With r²SCAN+rVV10, we obtain for ZrSn$_2$Se$_4$Te$_2$ (space group P3m1, trigonal) (+0.75% biaxial strain in the (0001) plane) a DOS near E$_F$ (about ±0.2 eV) of 0.122 states/eV per atom. Calculations on Sn3Ge5 (space group Pmm2) with HSE06 yield a DOS near E$_F$ (about ±0.2 eV) of 0.027 states/eV per atom. Calculations on Pt3Cu2 (space group P-3m1) with r2SCAN yield a DOS near E$_F$ (about ±0.2 eV) of 0.739 states/eV per atom. With HSE06, we obtain for Ru$_2$Cu (space group I4/mmm, tetragonal) a DOS near E$_F$ (about ±0.2 eV) of 0.523 states/eV per atom and an average electron speed at the Fermi level of 6.386 10⁵ m/s. Calculations on Ir$_2$PdGa (space group P4/mmm, tetragonal) (on the lattice of Ir2NiGa) with optB86b-vdW yield a DOS near E$_F$ (about ±0.2 eV) of 0.678 states/eV per atom and an average electron speed at the Fermi level of 3.986 10⁵ m/s. With revTPSS, we obtain for ordered CdS0.25Se0.25Te0.5 (space group #160) (external pressure of 3 GPa) a DOS near E$_F$ (about ±0.2 eV) of 0.222 states/eV per atom. With LDA, we obtain for Y$_3$Ni$_2$Au (space group P4/mmm, tetragonal) a DOS near E$_F$ (about ±0.2 eV) of 0.734 states/eV per atom. Calculations on Ti5Pt3 (space group Cmmm) with BEEF-vdW yield a DOS near E$_F$ (about ±0.2 eV) of 1.411 states/eV per atom. Calculations on Ba$_2$RhPd (space group R3m, rhombohedral) (+1.5% uniaxial strain along [1-100]) with HISS+SOC yield a DOS near E$_F$ (about ±0.2 eV) of 0.530 states/eV per atom, an average electron speed at the Fermi level of 3.453 10⁵ m/s, a ΔE vs. the undeformed cell of 0.977 meV/atom and a uniaxial stress (tension positive) of 0.535 GPa. With optPBE-vdW, we obtain for Sc$_3$Ru$_2$Si (space group P4/mmm, tetragonal) a DOS near E$_F$ (about ±0.2 eV) of 0.384 states/eV per atom. With HSEsol+SOC, we obtain for SrLiO$_2$ (space group P4/mmm, tetragonal) (on the lattice of SrAgO2) a DOS near E$_F$ (about ±0.2 eV) of 0.799 states/eV per atom and an average electron speed at the Fermi level of 2.571 10⁵ m/s. With PBEsol, we obtain for BaAgInGa2 (space group Imm2) a DOS near E$_F$ (about ±0.2 eV) of 0.395 states/eV per atom, a G$_{VRH}$ of 26.38 GPa, a Young's modulus (Voigt–Reuss–Hill average) of 68.06 GPa, a free-carrier plasma energy averaged over all directions of 5.301 eV, a ρ × λ (directional average) of 14.16 10⁻¹⁶ Ω m² and a Poisson's ratio from the Hill-averaged bulk and shear moduli of 0.290. Calculations on SrGa$_3$Al$_4$ (space group P4/mmm, tetragonal) with HSE06 yield a DOS near E$_F$ (about ±0.2 eV) of 0.211 states/eV per atom, a G$_{VRH}$ of 36.34 GPa, a Young's modulus (Voigt–Reuss–Hill average) of 91.09 GPa, an elastic constant C$_{11}$ of 94.67 GPa, an elastic constant C$_{12}$ of 35.42 GPa and an elastic constant C$_{13}$ of 44.57 GPa. Calculations on IrRh3 (space group I4/mmm) with HSE06 yield a DOS near E$_F$ (about ±0.2 eV) of 0.830 states/eV per atom and an average electron speed at the Fermi level of 6.572 10⁵ m/s. Calculations on Rb$_2$PdF$_5$ (space group P4/mmm, tetragonal) (+1.2% biaxial strain in the (100) plane) with r2SCAN yield a DOS near E$_F$ (about ±0.2 eV) of 0.071 states/eV per atom, a ΔE vs. the undeformed cell of 1.421 meV/atom and a direction-averaged in-plane stress σ$_{ip}$ (positive for tension) of 0.955 GPa. Calculations on Ir$_3$Au (space group R$\bar{3}$m, rhombohedral) (+1% biaxial strain in the (0001) plane) with PBEsol yield a DOS near E$_F$ (about ±0.2 eV) of 0.918 states/eV per atom, an average electron speed at the Fermi level of 5.236 10⁵ m/s, a ΔE vs. the undeformed cell of 5.880 meV/atom and a direction-averaged in-plane stress σ$_{ip}$ (positive for tension) of 6.138 GPa. Calculations on Ti$_2$GaB$_6$ (space group R$\bar{3}$m, rhombohedral) with HSE06 yield a DOS near E$_F$ (about ±0.2 eV) of 0.150 states/eV per atom. With LDA, we obtain for CaFe$_2$Si$_2$ (space group I4/mmm, tetragonal) (+1% uniaxial strain along [100]) a DOS near E$_F$ (about ±0.2 eV) of 0.922 states/eV per atom, a spin polarisation of the electronic states near the Fermi level of -54.38 % and a highest spin moment of any atom of 1.359 μB. Calculations on VGe (space group Cm, monoclinic) (at 3 GPa) with r2SCAN yield a DOS near E$_F$ (about ±0.2 eV) of 0.598 states/eV per atom. With BLYP, we obtain for Zr$_3$NbC$_4$ (space group Cmmm, orthorhombic) a DOS near E$_F$ (about ±0.2 eV) of 0.253 states/eV per atom. With BLYP, we obtain for Ba$_3$InO (space group Pm$\bar{3}$m, cubic) (+3% biaxial strain in the (001) plane) a DOS near E$_F$ (about ±0.2 eV) of 0.923 states/eV per atom, a ΔE vs. the undeformed cell of 6.642 meV/atom and a direction-averaged in-plane stress σ$_{ip}$ (positive for tension) of 0.991 GPa. Calculations on TaNbMo$_3$ (space group I4mm, tetragonal) with r2SCAN yield a DOS near E$_F$ (about ±0.2 eV) of 0.525 states/eV per atom, a free-carrier plasma energy averaged over all directions of 7.012 eV, an unscreened plasma energy in the basal plane of 7.328 eV, an ω$_p$ ∥ c of 6.334 eV, a ρ × λ (directional average) of 8.021 10⁻¹⁶ Ω m² and a ρλ perpendicular to the c-axis of 7.353 10⁻¹⁶ Ω m². Calculations on 1T-HfTe2 (space group P-3m1) (at 0.5 GPa) with rSCAN yield a DOS near E$_F$ (about ±0.2 eV) of 0.179 states/eV per atom and an average electron speed at the Fermi level of 3.806 10⁵ m/s. With SG4, we obtain for Pb$_2$CGe (space group P$\bar{4}$m2, tetragonal) a DOS near E$_F$ (about ±0.2 eV) of 0.239 states/eV per atom.